First-principles data

VSn2, (0001) film, about 7 Å thick, with Ge for the outermost Sn by HSE12s (remark: doubtful: the run may have ended in a false, metastable or unconverged electronic or spin state) -> net magnetic moment 0.82 μB/atom